Computed values

At the rev-vdW-DF2 level, the reaction MoBr4* + H* → MoBr3* + HBr* on Mo/Si-terminated tetragonal MoSi2(110) (remark: this method puts whole depositions too far uphill) shows a reaction energy (each species adsorbed separately) of 1.61 eV. According to rev-vdW-DF2//r2SCAN+rVV10, the etch step (*O)Si(OH)3 + H2O(g) + H2O(g) → *OH + H2O(g) + Si(OH)4(g) (H2O breaking the last Si-O back bond, with a second H2O as the proton's relay; once the site has reacted with 2 H2O) on hydroxylated α-quartz SiO2(10-10) with 7.6 vicinal silanols nm⁻² (1.31 nm² cell) (remark: not checked against measurements; other bonds change too) has a reaction energy (from the separated reactants to the separated products) of 0.87 eV and a reaction energy (from the separated reactants to the adsorbed products, before desorption) of -0.87 eV. According to rev-vdW-DF2//r2SCAN+rVV10, the reaction N-SiH2(NHtBu)* + H → N-SiH2* + tBuNH2 (ligand's removal by a hydrogen atom; following N-H* + SiH2(NHtBu)2 → N-SiH2(NHtBu)* + tBuNH2; the grafted Si is bonded to one NH of the surface) on β-Si3N4(0001) with 6.0 NH2 and 6.0 NH per nm² (1.50 nm² cell) (remark: not checked against measurements) has a reaction energy (from the separated reactants to the separated products) of -0.28 eV. According to RPBE//r2SCAN+rVV10, the etch step (*Si)3CF + HF(g) → (*Si)2CHF + *SiF (HF breaking the C-Si back bond) on 4H-SiC(000-1) surface with each topmost C atom terminated by one F atom (0.98 nm² cell) (remark: not checked against measurements; on the hexagonally stacked one of this polytype's two terraces; other bonds change too) has a reaction energy (from the separated reactants to the product) of 2.84 eV. At the r2SCAN+rVV10//rev-vdW-DF2 level, the dissociation of adsorbed Co(CO) into adsorbed Co and adsorbed CO on the Si-terminated CoSi2(111) surface (remark: this method puts whole depositions too far uphill) shows a reaction energy (each species adsorbed separately) of 0.19 eV. According to optB88-vdW//rev-vdW-DF2, the CH3NHCCH* → CH3NCCH* + H* step on the (101) face of Al/Cu-terminated θ-CuAl2 (remark: not checked against measurements) has a reaction energy (each species adsorbed separately) of 0.21 eV. According to RPBE//rev-vdW-DF2, CNH(ads) → CN(ads) + H(ads) on HfSi(210) (Si termination, b < c < a setting) (remark: not checked against measurements) has a reaction energy (each species adsorbed separately) of 0.05 eV. According to rev-vdW-DF2, the CCCC(CF2)O* → CCCC(CF)O* + F* step on the (001) face of Al/Cu-terminated η2-CuAl, indexed with b < c < a (remark: not checked against measurements; the surface itself rearranges) has a reaction energy (each species adsorbed separately) of -1.60 eV. At the r2SCAN+rVV10//rev-vdW-DF2 level, SiH2I2* dissociation to SiH2I* + I* over I-precovered (5.6 nm⁻²), Si-terminated tetragonal WSi2(112) (1.24 nm² cell) (remark: not checked against measurements; the surface itself rearranges; the layer rearranges into a higher form than its reference, and a lower one may exist; an adsorbed state may be short-lived; the layer has a lower arrangement that the search missed; may include a further rebuilding of the surface) shows a reaction energy (each species adsorbed separately) of 0.54 eV. At the PBE0-D3(BJ) on r2SCAN+rVV10 geometries level, the reaction Si-Si + HCl → Si-Cl + H-Si of one molecule with one Si-Si bond in Si-rich hydrogenated amorphous silicon nitride (a-SiN:H, 13 at.% H, Si52N56H16 supercell) (at one 2.43 Å bond picked for a low transition state, with the attacked Si bonded to 3 N and 1 Si, and the leaving Si to 1 H, 2 N and 1 Si at angles of 106°, 110° and 117° to the bond) (remark: the same calculation in r2SCAN+rVV10 missed its lab check on reaction energies; the glass is a bond-switching model; other bonds change too; the attacked bond doesn't fully break) shows a reaction energy (from the free gas and the empty glass, negative if favourable) of -0.05 eV. According to rev-vdW-DF2, the bond scission step CoCl2* → CoCl* + Cl* on the Co/Si-terminated (100) facet of CoSi at an initial coverage of 15.4 H* per nm² (1.17 nm² cell) (remark: this method puts whole depositions too far uphill; the program warned about an electronic state) has a reaction energy (each species adsorbed separately) of 0.22 eV. At the RPBE//rev-vdW-DF2 level, the reaction Ti(cyclo[CCHCHCHCH])* → Ti* + cyclo[CCHCHCHCH]* on Si/Ti-terminated C54-TiSi2(131) (axes a < b < c) (remark: this method puts whole depositions too far uphill) shows a reaction energy (each species adsorbed separately) of 0.55 eV. At the RPBE//rev-vdW-DF2 level, the elementary step SiBr3CH3(ad) → SiBr3(ad) + CH3(ad) on TiSi(210) terminated by Si atoms (axis order b < c < a) (remark: not checked against measurements) shows a reaction energy (each species adsorbed separately) of -0.27 eV. According to r2SCAN on r2SCAN+rVV10 geometries, the reaction Si-O + NH3 → Si-NH2 + H-O of one molecule with one Si-O bond in borosilicate glass with a 4:15 molar ratio of boron to silicon (model composition Si30B8O72) (lowest found in a search over such bonds) (remark: the same calculation in r2SCAN+rVV10 missed its lab check on reaction energies; the glass is a bond-switching model) has a reaction energy (from the free gas and the empty glass, negative if favourable) of -0.12 eV. At the optB88-vdW//rev-vdW-DF2 level, the elementary step TiO(CH3CH(CH3)O)* → TiO* + CH3CH(CH3)O* over the N/Ti-terminated TiN(100) slab (remark: this method puts whole depositions too far uphill) shows a reaction energy (each species adsorbed separately) of 1.43 eV. At the r2SCAN+rVV10//rev-vdW-DF2 level, the CHCHCHCHCC* + O* → CCHCHCHCC* + OH* step on the (100) surface of Rh (remark: not checked against measurements) shows a reaction energy (each species adsorbed separately) of -0.07 eV. According to r2SCAN+rVV10, the etch step (*Si)2(*SiF)SiF + Cl(g) → (*Si)2SiClF + *SiF• (Cl• breaking the Si-Si dimer bond) on Si(100)(2×1)-F, one F atop each dimer atom (1.18 nm² cell) (remark: not checked against measurements; without the halogen atom's spin-orbit coupling) has a reaction energy (from the separated reactants to the product) of -2.31 eV. At the r2SCAN+rVV10//rev-vdW-DF2 level, the reaction Hf(MeCp)(NH)* → Hf(MeCp)* + NH* on Hf/N-terminated HfN(100) (remark: this method puts whole depositions too far uphill) shows a reaction energy (each species adsorbed separately) of 1.95 eV. According to rev-vdW-DF2, the dissociation of adsorbed CH3CH(CH3)CH3 into adsorbed CH3C(CH3)CH3 and H on the Al/Ru-terminated RuAl(110) surface (remark: not checked against measurements) has a reaction energy (each species adsorbed separately) of 0.21 eV. According to RPBE//rev-vdW-DF2, the reaction Ni(CH3N(CH3)CH2C(CH3)O)(dmap)* → Ni(dmap)* + CH3N(CH3)CH2C(CH3)O* on Al-terminated NiAl(100) (dmap: 1-dimethylamino-2-propoxide) (remark: this method puts whole depositions too far uphill; close to its periodic image, so may depend on the cell's size) has a reaction energy (each species adsorbed separately) of -1.39 eV. According to optB88-vdW//rev-vdW-DF2, the reaction SiH3CH3* → CH3* + SiH3* on Si-terminated Mo3Si(110) precovered with 8.9 Cl per nm² (1.35 nm² cell) (remark: not checked against measurements; the layer rearranges into a higher form than its reference, and a lower one may exist) has a reaction energy (each species adsorbed separately) of 1.80 eV. According to optB88-vdW//rev-vdW-DF2, the HCOOH* + F* → HCOO* + HF* step on the (111) surface of Pt (remark: not checked against measurements) has a reaction energy (each species adsorbed separately) of -0.59 eV. At the optB88-vdW//rev-vdW-DF2 level, the reaction MoCp(NO)* → Mo(NO)* + (Cp)* on Mo(111) (remark: this method puts whole depositions too far uphill) shows a reaction energy (each species adsorbed separately) of -0.04 eV. According to optB88-vdW//rev-vdW-DF2, splitting of chemisorbed SiHI3 into adsorbed SiHI2 and an iodine adatom on Si-terminated Mo5Si3(110) (remark: not checked against measurements) has a reaction energy (each species adsorbed separately) of -2.29 eV. According to r2SCAN+rVV10, the etch step (*Ge)2GeBr2 + Br(g) → (*Ge)GeBr3 + *Ge• (Br• breaking the Ge-Ge back bond; once the site has reacted with 1 Br2) on Ge(100)(2×1)-Br, one Br atop each dimer atom (1.28 nm² cell) (remark: not checked against measurements; includes the strain of a crowded layer; one ligand starts as a bridge to another atom; other bonds change too; without the halogen atom's spin-orbit coupling) has a reaction energy (from the separated reactants to the product) of -0.69 eV and a reaction energy (from the separated reactants to the product, at the best site found) of -1.48 eV. At the r2SCAN+rVV10//rev-vdW-DF2 level, the elementary step SiH3CH3(ads) → SiH2CH3(ads) + H(ads) on PF3-precovered (2.9 nm⁻²) δ-Ni2Si(100) with Ni termination, indexed in the b < a < c setting (1.05 nm² cell) (remark: not checked against measurements; it may split as it lands; the layer rearranges into a higher form than its reference, and a lower one may exist) shows a reaction energy (each species adsorbed separately) of -0.57 eV. According to optB88-vdW//rev-vdW-DF2, HCOOH(a) → CHOH(a) + O(a) on Ir(211) precovered with 1.6 hexafluoroacetylacetonato ligands/nm² (1.82 nm² cell, hfac: hexafluoroacetylacetonate) (remark: not checked against measurements) has a reaction energy (each species adsorbed separately) of -0.05 eV. According to rev-vdW-DF2//r2SCAN+rVV10, the ligand transfer Cl* + Zn(CH3)2 → CH3* + ZnCl(CH3), which hands CH3 to a top Hf atom (originally bonded to 4 O and 3 Cl) on chlorinated monoclinic HfO2(-111), with 9.2 Cl per nm² (1.31 nm² cell) (remark: not checked against measurements; a far lower form of the product probably exists; includes the strain of a crowded layer) has a reaction energy (from the separated reactants to the adsorbed products, before desorption) of 0.62 eV. At the RPBE//rev-vdW-DF2 level, the reaction Ni(CH3CH(CH3)NCHCHNC(CH3)CH3)(iPr-dad)* → Ni(iPr-dad)* + CH3CH(CH3)NCHCHNC(CH3)CH3* on Ni(111) (iPr-dad: 1,4-diisopropyl-1,4-diazabutadiene) (remark: this method puts whole depositions too far uphill; close to its periodic image, so may depend on the cell's size) shows a reaction energy (each species adsorbed separately) of -0.70 eV. At the optB88-vdW//rev-vdW-DF2 level, the reaction Al(CH3CH(CH2)CH3)2* + Ni(tmeda)Cl2* → Al(CH3CH(CH2)CH3)2Cl* + Ni(tmeda)Cl* on Al-terminated Ni2Al3(10-11) (tmeda: tetramethylethylenediamine) (remark: this method puts whole depositions too far uphill) shows a reaction energy (each species adsorbed separately) of -0.50 eV. According to r2SCAN+rVV10//rev-vdW-DF2, the surface reaction SiClI_ads → SiCl_ads + I_ads on NiSi(010) terminated by both Ni and Si atoms (axis convention b < a < c) (remark: not checked against measurements) has a reaction energy (each species adsorbed separately) of -0.33 eV. At the ωB97M-V//r2SCAN+rVV10 level, the ligand transfer O* + BF3 → O-BF2* + F*, which hands F to a top Al atom (originally bonded to 3 O) on clean (0001)-oriented α-Al2O3 slab (1.37 nm² cell) (remark: not checked against measurements; other bonds change too) shows a reaction energy (from the separated reactants to the product) of -2.51 eV.